Calculated properties

## CrNi6Al [P4/mmm]
MACE-MPA-0 (machine-learned potential) results
arithmetic mean of the Voigt and Reuss shear moduli: 99.73 GPa
VRH Young's modulus: 253.4 GPa
C11: 351.2 GPa
C12: 72.47 GPa
C13: 140.7 GPa
C33: 249.9 GPa

## TaNbV4 [F-43m]
LDA results
remark: doubtful: it includes the strain energy of another functional's geometry
ΔE<sub>f</sub>: -0.06 eV atom⁻¹

## Ge1 O4 Sn3 [Cm], at p = 2 GPa
LDA results
electron effective mass m*: 0.27 m_0

## Mg4 Se3 Te1 [R3m], under biaxial strain of -3% in the (0001) plane, other dimensions fixed
RPBE results
calculated band gap: 1.64 eV

## Mo1 Se1 Te1 [P-6m2], P-6m2-type order, 7% pairs of dissimilar atoms
LDA results
remark: doubtful: the gap is so narrow that the bands may be inverted
electron effective mass m*: 0.64 m_0

## As4 Ga1 In3 [R3m]
PBEsol results
volume per atom: 27.4 Å3/atom

## Al3 As1 P2 [P3m1]
PBEsol results
ε<sub>s</sub>: 10.9

## Al3 Co1 Ni1 Pt1 [P4mm]
r2SCAN results
remark: doubtful: it includes the strain energy of another functional's geometry
ΔE<sub>f</sub>: -0.73 eV atom⁻¹

## CdP2 [I4122]
PET-MAD-S 1.6 (machine-learned potential) results
ΔE<sub>f</sub>: -0.17 eV atom⁻¹

## Be2 Ge2 Sc1 Ta1 [P-3m1], at p = 4 GPa
MACE-MPA-0 (machine-learned potential) results
volume per atom: 13.7 Å3/atom

## NaAsF6 [Fm-3m], on the lattice of NaSbF6
PET-OMAD-S (machine-learned potential) results
arithmetic mean of the Voigt and Reuss shear moduli: 5.39 GPa
VRH Young's modulus: 13.74 GPa
C11: 20.46 GPa
C12: 4.94 GPa
C44: 4.21 GPa
Poisson's ratio (Voigt–Reuss–Hill average): 0.274

## Sn7Ge [P-43m], -1.5% biaxial strain in the (110) plane
PET-OMAD-S (machine-learned potential) results
strain energy: 3.404 meV per atom
mean biaxial stress (tension positive): -1.079 GPa